| Crystal | Space group | Case | Method | Remark | Electron affinity [eV] |
|---|---|---|---|---|---|
| orthorhombic PbHg₄Se₅ | Imm2 | (100)-oriented surface, film 4.4 angstroms in thickness | DFT-r2SCAN | - | 3.9 |
| orthorhombic SrPb₂F₆ | Immm | (110)-oriented surface, film 10.1 angstroms in thickness | DFT (LDA) | - | 2.7 |
| TlHfS2F | P21/m | (010) surface, 3.6 Å film | HLE16 | - | 5.1 |
| KLuO2 | P63/mmc | (11-20) surface, 5.0 Å film | DFT-r2SCAN | - | 1.2 |
| monoclinic InAl₃AsSb₃ | Cm | (010)-oriented surface, film 8.7 angstroms in thickness | DFT-HSE06 | - | 3.9 |
| monoclinic Mo₂SeTe₃ | Cm | 2D slab, 2L | HISS | doubtful | 4.3 |
| rhombohedral AgF₂H | R3̄m | (112̄0)-oriented surface, film 7.4 angstroms in thickness | DFT-r2SCAN | - | 3.9 |
| cubic SrCaSn | F4̄3m | (110)-oriented surface, film 16.3 angstroms in thickness | SCAN | - | 2.7 |